Calculated properties

NaLi2Br3 [P-3m1] was studied in r2SCAN meta-GGA, where its mass density equals 3.41 g/cm³, its energy above the lowest-energy combination of other phases equals 14 meV/atom and its cohesive energy equals 3.12 eV per atom.